crystal & symmetry & system & lab value & method & work function Φ [eV] \\
\hline
Ir1 Nb1 & - & (101) film, about 9 Å thick, with vanadium in place of the outermost niobium & - & DFT-PBEsol & 4.73 \\
CeAl & - & (110) film, about 9 Å thick, with Y for the outermost Ce & - & rVV10 & 3.27 \\
tantalum ditelluride & - & Bi substituting for Ta (Bi_Ta) in a sheet, substitution level 1/12 & - & DFT-HSE06 & 5.14 \\
Cu2 Ga1 Hf2(1 0 1) surface & P4/mbm & 13.2 Å thick film & - & AM05 & 3.23 \\
Co1 Si1 Zr1(0 0 1) surface & Pnma & 14.1 Å thick film & - & DFT (LDA) & 3.69 \\
Al3 Cu1 Ga2 Y3(101̄0) surface & P6̄2m & 12.0 Å thick film & - & HSEsol & 3.38 \\
tungsten semicarbide(112̄0) surface & P3̄1m & 5.2 Å thick film & W2C (phase not stated): work function = 3.85 eV (polycrystal, carburised W wire, phase presumed W2C, Richardson constant A = 0.35 A/cm2/K2, thermionic emission) & HSEsol & 3.95 \\
Ba2As & - & (100) film, about 10 Å thick, with Sr for the outermost Ba & - & DFT-r2SCAN & 2.04 \\